{"compound": "4H-SiC", "space_group": "P63mc", "system": "As on Si's site next to Be on Si's site, in its lowest form at each charge", "method": "DD-r2SCAN", "remark": "not checked against measurements", "lowest of the three principal elastic dipole components, charge -1, Fermi level pinned to the VBM (positive = lattice dilation) [eV]": 0.0, "intermediate principal double-force moment of the defect (elastic dipole, positive = expansive), charge -1, Fermi level at the top of the valence band [eV]": 0.1, "P_max(q = -1, E_F = E_VBM), largest eigenvalue of the elastic dipole tensor (positive = expansion) [eV]": 4.2}
{"compound": "monoclinic HfO2", "space_group": "P21/c", "system": "La on Hf's site next to interstitial Cu, in its lowest form at each charge", "method": "DD-r2SCAN", "remark": "not checked against measurements", "lowest of the three principal elastic dipole components, charge +2, Fermi level pinned to the VBM (positive = lattice dilation) [eV]": 24.7, "intermediate principal double-force moment of the defect (elastic dipole, positive = expansive), charge +2, Fermi level at the top of the valence band [eV]": 29.9, "P_max(q = +2, E_F = E_VBM), largest eigenvalue of the elastic dipole tensor (positive = expansion) [eV]": 33.7}
{"compound": "wurtzite GaN", "space_group": "P63mc", "system": "Ca on Ga's site next to P on N's site, in its lowest form at each charge", "method": "DD-r2SCAN", "remark": "not checked against measurements", "lowest eigenvalue of the elastic dipole tensor in charge state 0 (positive for lattice expansion) [eV]": 19.2, "intermediate eigenvalue of the elastic dipole tensor in charge state 0 (positive for lattice expansion) [eV]": 37.8, "P_1 in the 0 charge state (elastic dipole principal values ordered P_1 ≥ P_2 ≥ P_3, positive for dilatation of the crystal) [eV]": 37.8}
{"compound": "α-Al2O3", "system": "La_Al-C_O associate, charge-state-specific ground-state geometry", "method": "DFT (r2SCAN)", "remark": "the supercell may bias an open shell's anisotropy; not checked against measurements", "lowest of the three principal elastic dipole components, charge -1, Fermi level pinned to the VBM (positive = lattice dilation) [eV]": 22.6, "intermediate principal double-force moment of the defect (elastic dipole, positive = expansive), charge -1, Fermi level at the top of the valence band [eV]": 46.9, "P_max(q = -1, E_F = E_VBM), largest eigenvalue of the elastic dipole tensor (positive = expansion) [eV]": 51.5}